Calculated properties

At the PBE+D3(BJ) level, tetragonal SnF$_{4}$ (tin(IV) fluoride) [I4/mmm] (at 2 GPa) shows a mean electron effective mass of 0.58 m_e.
According to SevenNet-l3i5 (machine-learned potential), orthorhombic Pb$_{3}$Sn$_{5}$ [C222] (remark: without LO-TO splitting) has a highest zone-center phonon frequency of 105 cm-1.